Calculations on amorphous Ge12Se73Sn15 with r2SCAN with HSE06's shift (remark: a learned potential made the glass) yield a n at 1550 nm of 2.720.